DFT results

A neutral vacant Ti site (next to 6 N) in Ti₃CN₂ (space group #164) (24-atom simulation cell, with respect to the elemental phases) was studied in DFT (LDA) (remark: doubtful: it includes the strain energy of another functional's geometry), where its formation energy equals 4.99 eV.

Within SevenNet-0 (machine-learned potential), the (001) ordered Hf₀.₅Ti₀.₅O₂ surface (space group #13) (5.0 Å thick film) is found to have a surface energy of 1.02 J/m².

Cu substituting for Mg in MgAg3 (space group I4/mmm) (1 in 8) was studied in DFT (LDA) (remark: doubtful: it includes the strain energy of another functional's geometry), where its substitution energy equals 1.27 eV.

Within DFT-r2SCAN, InAl3O6 (space group R3) is found to have a volume of 9.4 Å³ per atom.

Within DFT-PBE, a Ga dopant on a Sn site in ordered Sn₀.₁₂₅Si₀.₈₇₅ (space group #146) (on 1 of 4 sublattice sites) is found to have a substitution energy of -0.26 eV.

Within vdW-DF, BaSrTiNbO₆ (space group #47) is found to have a calculated band gap of 0.00 eV.

A N dopant on an O site (4-fold site) in KNb₄O₅F (space group #123) (on 1 of 15 sublattice sites) was studied in DFT-PBEsol, where its substitution energy equals 2.30 eV.

In₃Al₂GaZn₃O₁₂ (space group #8) was studied in DFT-PBEsol (remark: doubtful: it includes the strain energy of another functional's geometry), where its formation energy equals -1.95 eV per atom.

A Zn dopant on a Ga site in FeCoGaAl (space group #99) (on 1 of 8 sublattice sites) was studied in MACE-MPA-0 (machine-learned potential), where its substitution energy equals 0.53 eV.

A Ta dopant on a Zr site in Zr₂TiSnN₄Cl₄ (space group #42) (on 1 of 6 sublattice sites) was studied in PET-OMat-S (machine-learned potential) (remark: doubtful: it includes the strain energy of another functional's geometry), where its substitution energy equals 1.25 eV.

Within DFT-PBEsol, a neutral interstitial H atom in ordered Sn₀.₇₅Si₀.₂₅C (space group #215) (32-atom simulation cell, with respect to the elemental phases) is found to have a formation energy of 2.07 eV.

the (100) In₂AlSb₃ surface (space group #119) (4.6 Å thick film) was studied in DFT-r2SCAN, where its calculated band gap equals 1.33 eV.